First-principles data

Q: What does TASK give for L21 Ni2ScAl (remark: not checked against measurements)?
A: The ballistic conductance per area (across the (001) plane) is 0.697 ×10¹⁵ S/m², the ballistic conductance per area (across the (110) plane) is 0.835 ×10¹⁵ S/m², the ballistic conductance per area (across the (111) plane) is 0.923 ×10¹⁵ S/m² and the ballistic conductance per area (mean over all planes) is 0.833 ×10¹⁵ S/m².